First-principles data

- Y2CdSe4 in No. 141, phosphorus on the selenium site (P_Se), substituted fraction x = 1/16: DFT (r2SCAN) (remark: doubtful: the moment doesn't fit the electron count, so bands are partly filled on this k-mesh) computed widest gap in the density of states around E_F 0.783 eV, computed energy gap between occupied and unoccupied states 0.000 eV
- Fe11Si in Cmmm, (010) surface, 5.9 Å film: hybrid DFT (HSE06) magnetic moment 2.6 μB/atom
- Cs2NbBr2I4 in No. 139, tantalum on the niobium site (Ta_Nb), substituted fraction x = 1/4: DFT (r2SCAN) ΔE_sub 0.2 eV
- Sr3BSbO3 in No. 194, bismuth on the antimony site (Bi_Sb), substituted fraction x = 1/6: hybrid DFT (HSE06) computed widest gap in the density of states around E_F 2.864 eV, computed energy gap between occupied and unoccupied states 2.864 eV
- ordered Sn0.5Ge2Si0.5N4 in No. 216: hybrid DFT (HSE06) computed widest gap in the density of states around E_F 3.254 eV, computed energy gap between occupied and unoccupied states 3.254 eV
- RbKS in No. 62, arsenic on the sulfur site (As_S), substituted fraction x = 1/8: rev-vdW-DF2 total magnetization of the cell 0.999 Bohr magnetons, maximum spin magnetic moment on a single atom 0.321 Bohr magnetons
- Sr2NiO3Cl in No. 129: hybrid DFT (HSE06) density of states within about 0.4 eV of the Fermi energy 0.134 states/eV per atom, spin polarization near E_F 77.69 %, maximum spin magnetic moment on a single atom 1.089 Bohr magnetons
- SrAg6Zn6 in No. 12, neutral zinc monovacancy (V_Zn) (site 1 of 2), vs. pure elements, 26 atoms/cell: GAM (remark: doubtful: it includes the strain energy of another functional's geometry) formation enthalpy 1.1 eV